Simulation summary

Formula	Space group	Case	Functional	Theoretical HOMO-LUMO energy gap ΔEHL [eV]	net magnetic moment of the simulation cell (spin only) [μ_B]	Maximum local spin moment [μ_B]
Cs4HBr3	Cmmm	Te_Br center (site 1 of 2), doped with 8.33% tellurium	DD-RSH-CAM	3.148	1	0.593